DFT results

TaGaSrO5 (space group #15); PBEsol; lowest optical phonon at the zone centre (negative if imaginary): 63.93 cm⁻¹; mean electronic relative permittivity: 4.212; long-wavelength refractive index (mean over directions): 2.052
AlTa8 (space group #139), -0.5% biaxial strain in the (001) plane; EAM (force field); lowest optical phonon at the zone centre (negative if imaginary): 63.84 cm⁻¹
Sn5GeSi3C3 (space group Cm); r2SCAN; lowest optical phonon at the zone centre (negative if imaginary): 73.35 cm⁻¹
Zn2Zr3La2 (space group #160); PET-MAD-S 1.6 (machine-learned potential); lowest optical phonon at the zone centre (negative if imaginary): 39.65 cm⁻¹